1. tetragonal W2Hf2BaK3O12 (space group P-4m2): r2SCAN+rVV10 atomic volume 13.1 Å³ per atom
2. orthorhombic AlTi2Ge3 (space group Amm2): r2SCAN atomic volume 15.8 Å³ per atom
3. tetragonal AlAu5Cu4 (space group P4/m): r2SCAN atomic volume 14.8 Å³ per atom
4. orthorhombic RuVB4 (space group Pmmn): r2SCAN atomic volume 8.7 Å³ per atom
5. orthorhombic DyCsSb2Te5 (space group Pnma): r2SCAN+rVV10 atomic volume 36.6 Å³ per atom
6. tetragonal Cu2WSe4 (copper tungsten selenide) (space group I-42m): r2SCAN atomic volume 24.8 Å³ per atom
7. tetradymite-type Bi2Te2Se (space group R-3m): r2SCAN+rVV10 atomic volume 33.1 Å³ per atom
8. triclinic VNb3O5 (space group P-1): r2SCAN+U atomic volume 12.1 Å³ per atom